Simulation summary

DFT-HSE06 run on dangling bond on a twofold-coordinated N atom (two Si neighbors) close to the SiO2/Si3N4 interface, 6.0 Å into the a-Si3N4 from interface 2 (remark: one site in one model) finished: spin-only total magnetic moment of the supercell, charge state -1 = 0.00 μ_B, d(N–Si), shortest bond of the N atom, q = -1 = 1.629 Å, intrinsic atomic orbital charge, N atom, q = -1 = -1.17 e
HSE06 on r2SCAN+rVV10 geometries run on O-deficient, Sc-doped monoclinic ZrO2 (P21/c), 18.8% of cation sites holding Sc and 4.69% of O sites empty for charge neutrality, fully relaxed, single Zr26Sc6O61 SQS (remark: not checked against measurements) finished: calculated E_g (counting any defect levels) = 5.26 eV
r2SCAN on r2SCAN+rVV10 geometries run on (0001) slab in vacuum with 2 cation layers cleaved from bulk wurtzite AlN (space group P6_3mc), 2×2 cell, with 3 × (OH⁻ added on the positive face and H⁺ added on the negative face) per 33 Å² cell, faces named by its polarization as cut (remark: not checked against measurements; the film left that phase as it relaxed, and what it became depends on the search; the phase may yet survive in DFT; rough, as the bare film leaves this phase) finished: E_ads per charge pair put on the faces of the bare film by taking up H2O (negative if favourable) = -2.329 eV
LAK on r2SCAN geometries run on non-crystalline In–Ga–Zn oxide with [In]:[Ga]:[Zn] = 3:1:2, O atom (bonded to 2 In and 1 Zn at 1.87 to 2.06 Å), quenched, defect-free, sample ID 2 (remark: such values missed their lab check; a learned potential made the glass) finished: ¹⁷O quadrupole coupling C_Q (eQV_zz/h) = 3.01 MHz
r2SCAN+SOC run on Mg-Ag-In compound MgAg2In [Fm-3m] (remark: not checked against measurements; the lattice has imaginary phonons at 295 K in one or more functionals) finished: combined area of the spin-up and spin-down Fermi surfaces = 25.1 Å⁻², v_F (Fermi-surface average) = 14.6 ×10⁵ m/s, density of states at the Fermi level = 0.202 states/(eV atom)
PBE0-D3(BJ)//ωB97X-D3(BJ) run on gas-phase dissociative electron attachment e⁻ + TiPhCl3 → TiPhCl2 + Cl⁻ (remark: not checked against measurements) finished: thermodynamic threshold energy at 0 K = 0.60 eV
PBEsol ΔSCF on r2SCAN+rVV10 geometries run on H–Si(100)(2×1) with one Si–H bond per dimer atom, C atom (in C4H9O; bonded to 2 H and 2 C; one of 2 alike) of reacted butanal (turned into C4H9O (with H from the slab, on Si)), surface coverage 0.85 nm⁻² (remark: other products may be lower) finished: carbon 1s ionisation energy referred to the adsorbate-free surface's vacuum level after calibration against a single measured line = 289.23 eV
ωB97M-V//r2SCAN+rVV10 with a CCSD(T) cluster correction run on alpha-cristobalite SiO2 (101) surface, single silanol coverage 4.9 /nm², reaction O-H* + SiMe2(NMe2)2 → O-SiMe(NMe2)2* + CH4 (first ligand exchange), periodic surface cell, 1.63 nm² (remark: not checked against measurements) finished: adsorption energy prior to reaction, negative for binding = -0.96 eV, energy of the separated products relative to the separated reactants = -2.02 eV, E_rxn with the gaseous product still adsorbed, relative to the separated reactants = -2.22 eV, desorption energy E_des (gaseous product) = 0.19 eV
rev-vdW-DF2//r2SCAN+rVV10 run on amorphous HfO2 with 6.7 OH per nm², reaction Hf(NMe2)4 → HfC8H24N4(H)* (in which the surface's O-H bond parts, with what it took from the surface in brackets; Hf(NMe2)4 = tetrakis(dimethylamido)hafnium) at a full inhibitor layer of methanethiol (bound by MeSH + OH* → CH3S* + H2O; 3.3 per nm²), less one molecule per cell,, 1.19 nm² cell (remark: not checked against measurements; one patch of a glass that a learned potential made) finished: reaction energy to the adsorbed products, relative to the separated reactants = -1.70 eV
ωB97M-V//ωB97X-D3(BJ) run on gas-phase dissociative ionization e⁻ + GaMe2(NH3) → GaMe(NH3)⁺ + CH3 + 2 e⁻ (remark: not checked against measurements) finished: thermodynamic threshold energy at 0 K = 8.28 eV
HSE06 on r2SCAN geometries run on heavily cerium-doped β-Ga2O3 (C2/m) with dopants occupying 4.17% of the gallium sites (1.6×10²¹ atoms/cm³), periodically repeated neutral dopants, site with 6 O neighbors and point symmetry m, r2SCAN lattice constants of the pristine host, no SOC (remark: not checked against measurements) finished: dopant scattering strength for electrons 1.21 eV from the band edge at scattering vector 0.67 Å⁻¹, as rms matrix element times cell volume = 50 eV Å³
r2SCAN+rVV10 run on rutile TiO2 supercell (8 formula units) containing 1 interstitial H plus 1 Nd substituting for Ti, minimum-energy configuration among those examined, symmetry P1, at zero applied stress (remark: not checked against measurements; the rutile cell is partly reconstructed) finished: average Ti bond length = 1.925 Å, minimum Ti bond distance d_min = 1.801 Å, effective coordination number (ECoN) of Ti = 5.2, maximum titanium offset with respect to its site in the ideal structure = 0.41 Å, average Nd bond length = 2.324 Å, minimum Nd bond distance d_min = 2.246 Å
a collision-limit estimate on ωB97M-V//PBE0-D3(BJ) run on the gas-phase reaction AlMe(NMe2)2 → AlMe(NMe2) + NMe2 (remark: not checked against measurements) finished: log10(k∞,max/s⁻¹) at 200 °C = -23.6, log10(k∞,max/s⁻¹) at 300 °C = -16.0, log10(k∞,max/s⁻¹) at 400 °C = -10.8
DFT-PBEsol run on antipolar orthorhombic Pbca HfO2 with a calcium cation fraction of 3.12% and a compensating oxygen-vacancy concentration of 1.56% of O sites, epitaxially strained to the (001) plane of the polar phase at +2% biaxial strain, in its own lowest-energy orientation, single Hf31CaO63 SQS (remark: not checked against measurements) finished: pseudocubic short-axis length = 4.927 Å, pseudocubic lattice parameter b_pc, with a_pc ≤ b_pc ≤ c_pc = 5.122 Å, longest cell edge in the pseudocubic setting = 5.337 Å
PBE0-D3(BJ) run on gas-phase reaction Se(SH)2 → Se(SH) + SH finished: d(Se-S) to the leaving ligand in the reactant = 2.189 Å, Σ(Wiberg-Mayer bond orders) to the leaving ligand = 1.01, relaxed stretching force constant of the bond being broken = 213 N/m, total Bader charge of the departing ligand in the reactant complex = -0.12 e, electronic dissociation energy to unrelaxed fragments = 232 kJ mol⁻¹
scalar-relativistic LDA run on pair of neutral Ti and Y atoms in vacuum, lowest electronic state found, relative to the separated-atom limit (remark: not checked against measurements) finished: energy relative to the separated atoms at R = 1.2 Å = 46.90 eV, energy relative to the separated atoms at R = 1.3 Å = 28.87 eV, energy relative to the separated atoms at R = 1.4 Å = 17.12 eV, energy relative to the separated atoms at R = 1.5 Å = 9.313 eV, energy relative to the separated atoms at R = 1.6 Å = 4.287 eV, energy relative to the separated atoms at R = 1.8 Å = -0.645 eV
DFT-HSE06 run on near-interfacial V_O in an amorphous SiO2/InGaZnO4 bilayer, both layers amorphous, 2.2 Å into the amorphous InGaZnO4 from interface 2, total charge +2, reaction: H in the O vacancy + H on a nearby anion → the vacancy + H2 (remark: one path at one site in one model; not checked against measurements) finished: reverse activation energy = 0.11 eV
DFT-r2SCAN run on a-In-Zn-O (cation ratio In:Zn = 1:3), 16 O atoms (those within 4 Å of the defect) at an O vacancy holding one H (charge -1; as H on metal; the missing O was bonded to 1 In and 3 Zn; nearest metals Zn at 1.5 Å, Zn at 1.8 Å, In at 2.0 Å, Zn at 2.5 Å and Zn at 3.1 Å) (remark: not checked against measurements; a learned potential made the glass; it may ionize in a larger cell; metals trap two of the electrons, and in HSE06 such forms are almost never as stable as charge +1; without the cell's charged background, about 0.2 eV higher per unit of positive charge) finished: average initial-state O 1s BE shift vs. the same atoms in the defect-free cell = -0.03 eV
ωB97M-V/C-PCM//B3LYP-D4 run on hydrolytic cleavage of the silicon–carbon bond in Si(OH)F2-CH2SiH3 (a molecular model for SiC or SiCO) by H3O⁺ in aqueous acid, with 3 extra explicit water molecules and 1 M etchant, via an associative route (remark: this method missed its lab check; probably too high, as the hydronium must stay beside the bond) finished: ΔG‡(25 °C, largest rise from reactants or any earlier minimum) = 198.1 kJ mol⁻¹, base-10 logarithm of the per-bond Eyring rate in s⁻¹ at 25 °C and an etchant concentration of 1 mol L⁻¹ = -21.9
rev-vdW-DF2 run on subsurface interstitial H under the Co/Si-terminated CoSi(100) surface, the most weakly bound atom of an adsorbed layer of 10.3 H atoms/nm² (8 per cell), with the others left on the surface, most stable site 2.15 to 4.3 Å deep (remark: metastable, as a structure with two adatoms bonded lies lower) finished: maximal host-lattice displacement u_max produced jointly by all H atoms in the cell = 0.14 Å, host-lattice strain energy per cell due to all H atoms = 0.43 eV
PBEsol ΔSCF on r2SCAN+rVV10 geometries run on adsorbate-free Cu (111) facet, C atom (in C2H6N; bonded to 3 H and N; one of 2 alike) of the adsorbed product of the step Ti(NMe2)4 → Ti(NMe2)3* + NMe2*, surface coverage 1.14 nm⁻² (remark: not checked against measurements; the product may have lower forms) finished: C 1s binding energy shift with respect to C bound to 3 H and one N in gas-phase TDMAT (work function of the adsorbate-free surface added) = -0.84 eV
LAK on r2SCAN geometries run on a-InGaZnO4 (cooling rate 270 K/ps), O atom (bonded to 2 In, 1 Ga and 1 Zn; to 1 In, 1 Ga and 1 Zn without the defect; 2.81 Å from the defect) at interstitial H (charge -1; as H on metal; nearest metals In at 1.8 Å, In at 2.8 Å, Zn at 3.1 Å, Ga at 3.1 Å and Zn at 3.3 Å) (remark: such values missed their lab check; a learned potential made the glass; usually not the lowest form at this charge) finished: ¹⁷O quadrupole coupling C_Q (eQV_zz/h) = 2.37 MHz
ωB97X-D3(BJ) run on gaseous SiEtCl2⁻, singlet, anion of: dichloro(ethyl)silicon finished: Hirshfeld charge on Si = -0.07 e, total Hirshfeld charge of the C₂H₅ ligand = -0.30 e, per-atom Cl Hirshfeld charge = -0.32 e
r2SCAN+rVV10 run on Hf0.75Zr0.25O2, orthorhombic, space group Pbcn (No. 60), fully relaxed, single Hf24Zr8O64 SQS finished: pseudocubic short-axis length = 4.924 Å, pseudocubic lattice parameter b_pc, with a_pc ≤ b_pc ≤ c_pc = 5.206 Å, longest cell edge in the pseudocubic setting = 5.708 Å
DFT-r2SCAN run on H interstitial in an amorphous In-Zn mixed oxide (In:Zn = 5:1 by moles of metal), per-site values, averaged (remark: a learned potential made the glass; not checked against measurements; leaves out levels buried in the valence band, so may be too shallow; some of its traps are shallow in r2SCAN, and may ionise in a larger cell) finished: filled Kohn-Sham defect level relative to the conduction band minimum (charge -1, as a hydroxyl beside two trapped electrons) = -0.03 eV
transition-state theory on ωB97M-V//r2SCAN+rVV10 run on amorphous Ta2O5 with 4.7 OH per nm², tetrakis(dimethylamido)hafnium adsorbed on a full inhibitor layer of aniline (bound by aniline + OH* → C6H6N* + H2O; 3.9 per nm²), less one molecule per cell,, 1.27 nm² cell (remark: not checked against measurements; one patch of a glass that a learned potential made; the slab has a lower form; with estimated vibrations) finished: Arrhenius activation energy of molecular desorption at 250 °C = 0.77 eV, log10 of the first-order rate constant for molecular desorption in s⁻¹ at 150 °C = 10.0, log10 of the first-order rate constant for molecular desorption in s⁻¹ at 250 °C = 11.7, log10 of the first-order rate constant for molecular desorption in s⁻¹ at 350 °C = 12.9
PBEsol ΔSCF on r2SCAN+rVV10 geometries run on bare Ru(0001), C atom (bonded to 3 H and Si; C-Si 1.89 Å) of intact adsorbed SiHMe3, coverage 0.99 per nm² (remark: its lab check passed, but had no case like this; at best metastable, as a reacted form is lower) finished: binding energy E_b of the carbon 1s level with respect to the Fermi energy after calibration to one experimental line = 283.44 eV
r2SCAN-D4/SMD//B3LYP-D4 with 12 explicit outer waters run on aqueous equilibrium [SiO(OH)3]⁻ + C2H5NO2 ⇌ [Si(C2H4NO2)(OH)4]⁻, ligand, in any protonation state: glycinate (remark: not checked against measurements, and ωB97M-V/SMD's mean absolute error on binding constants is 1.8 log units) finished: decimal logarithm of the equilibrium constant K at 25 °C = -9.3
r2SCAN+rVV10//rev-vdW-DF2 run on cleavage of cyclo[C(CH2CH3)(SiI)CHCHCHCH]* into (EtCp)* and SiI* on the Si-terminated (011) facet of IrSi (cell edges b < a < c) (remark: not checked against measurements; an adsorbate has partly split) finished: surface reaction energy ΔE, each adsorbate in its own cell = 0.20 eV
DFT-HSE06 run on interstitial H near the interface of amorphous HfO2 on amorphous In2O3, 1.7 Å into the amorphous In2O3 from interface 2, bonded to 1 O at charge +1, bonded to 2 In at charge -1 (remark: one site in one model; one charge is only metastable; this method missed its lab check) finished: (+1/-1) charge transition level above the VBM of amorphous In2O3 = 3.81 eV, E_c − E(+1/-1), amorphous In2O3 = -1.77 eV, (+1/-1) charge transition level above the VBM of amorphous HfO2 = 3.84 eV, E_c − E(+1/-1), amorphous HfO2 = 1.72 eV
rev-vdW-DF2 run on Mo2N(001) slab (β phase, Mo/N termination) with Mo(HI)NI3 adsorbed (remark: a bond is so stretched that an adsorbate may be little more than its pieces; close to its periodic image, so may depend on the cell's size; some starts fell apart, so it may be short-lived) finished: total net Bader charge summed over the adsorbate atoms = -1.00 e, change in work function due to adsorption of one adsorbate per 1.08 nm² = -0.52 eV, maximum harmonic vibrational wavenumber of the adsorbate = 2033 cm⁻¹
HSE06-D3(BJ)//r2SCAN+rVV10 run on non-crystalline AlOF, reaction Al(acac)* + 2 F* → Al vacancy + AlF2(acac)(g) at a top Al atom (originally bonded to 4 F and 2 O), rebuilt surface, 1.39 nm² simulation cell (remark: not checked against measurements; one site of one small amorphous model) finished: energy cost of releasing the etch product from the surface into the gas phase = 5.18 eV